Computed values

r²SCAN+D3(BJ)-ATM gives ordered Mg<sub>0.25</sub>Cd<sub>0.25</sub>Hg<sub>0.5</sub>Te (space group Pm, No. 6) a lowest zone-center optical phonon frequency (negative if imaginary) of 17.59 cm^-1.
DD-r²SCANH gives NaSbSSe (space group R3m, No. 160) a computed E<sub>g</sub>^dir of 1.712 eV.
DFT (PBEsol) gives BaMgO<sub>2</sub> (space group Pnma, No. 62) a lowest zone-center optical phonon frequency (negative if imaginary) of 18.42 cm^-1, an ε<sub>∞</sub> (isotropic average) of 3.925, an average lattice thermal conductivity at 300 K of 5.277 W m⁻¹ K⁻¹, a κ<sub>l</sub>,avg (300 K, no isotope scattering) of 5.329 W m⁻¹ K⁻¹ and a mean long-wavelength refractive index of 1.981.
DFT (PBEsol) gives Sr<sub>2</sub>NiCu (space group Amm2, No. 38) a computed band gap E<sub>g</sub> of 0.00 eV.
DFT (PBEsol) gives β1-Cu<sub>3</sub>Al (-1.5% uniaxial strain along [111]) (remark: without LO-TO splitting) a highest optical phonon frequency at Γ of 318 cm^-1.
r2SCAN meta-GGA predicts that WNbC<sub>2</sub> (space group Amm2, No. 38) has a V/N of 11.0 Å³ per atom.
CHGNet 0.3.0 (machine-learned potential) gives CoNiCuSn<sub>2</sub> (space group P3m1, No. 156) a V/N of 16.1 Å³ per atom.
MACE-MPA-0 (machine-learned potential) predicts that Al<sub>4</sub>NP<sub>3</sub> (space group Amm2, No. 38) has a polycrystalline shear modulus in the Voigt-Reuss-Hill approximation of 44.26 GPa, a VRH-averaged elastic modulus E of 115.4 GPa, a ν (Hill average) of 0.304, a Vickers hardness predicted by an empirical model of 6.683 GPa, a polycrystalline longitudinal sound velocity of 7.916 km s⁻¹ and a shear sound speed (polycrystalline) of 4.202 km s⁻¹.